With HSE06, we obtain for the complex formed by a vacancy on the Ge sublattice and a vacancy on the Si sublattice in zinc blende Si$_{0.5}$Ge$_{0.5}$ (ordered alloy, q = -3, S = 1/2, approximately C1 symmetry) (remark: sensitive to the k-mesh) a net unpaired spin on all germanium atoms combined of 0.65 electrons and a net unpaired spin on all silicon atoms combined of 0.35 electrons.